Simulation summary

triclinic GaInP$_6$O$_{18}$ (P1, triclinic)
functional: PBE
computed energy band gap: 4.55 eV

rhombohedral HgCdSeTe (R3m, rhombohedral), (11$\bar{2}$0) slab, 4.5 Å slab
functional: PBE+D3
CBM depth below vacuum: 3.59 eV

GeHf5N8 (Pm)
functional: r2SCAN
computed maximum gap around the Fermi energy: 1.740 eV
computed ε(lowest unoccupied) − ε(highest occupied): 1.740 eV

monoclinic Bi$_2$Sb$_2$Se$_3$Te$_3$ (C2/m, monoclinic), 2D sheet, layer count 2
functional: HSE06
ionization potential: 5.21 eV

Tl$_3$Th, (111)-oriented film, slab thickness of about 11 Å
functional: PBEsol
cell parameter a: 6.709 Å
⟨d$_{NN}$⟩: 3.251 Å
thickness d from the bottommost to the topmost atom: 8.556 Å

trigonal Al$_6$C$_3$SeS$_2$ (P31m, trigonal), (10$\bar{1}$0) slab, 15.5 Å slab
functional: PBE
remark: doubtful: it includes the strain energy of another functional's geometry
surface energy γ: 0.99 J m-2

CaPbS2 (R-3m), (11-20) surface, 4.1 Å film
functional: HSE06@PBE
computed energy band gap: 3.38 eV

tetragonal CdMn$_2$Si (P4/mmm, tetragonal), (110) slab, 7.7 Å slab
functional: PBEsol
surface energy γ: 1.54 J m-2

anti-CdCl2-type dicesium oxide, F at the O position, 8.33% F-doped, under +2% (0001) epitaxial strain
functional: PBEsol
cell parameter a: 4.207 Å
c: 24.60 Å
mean dopant-site bond length (CN = 6): 2.958 Å
relative change in volume per atom: 21.31 %

hexagonal carborundum (SiC) (P6$_3$/mmc, hexagonal), (10$\bar{1}$0) slab, 9.9 Å slab
functional: LDA
vacuum work function: 6.17 eV
measured: SiC (phase not stated): work function 4.4 eV

SnGeTi2O8 (#47)
functional: r2SCAN
formation enthalpy: -2.54 eV atom⁻¹

orthorhombic SnZnTi$_2$ (Pmmm, orthorhombic), (110) slab, 11.8 Å slab
functional: PBE
remark: doubtful: it includes the strain energy of another functional's geometry
surface energy γ: 1.14 J m-2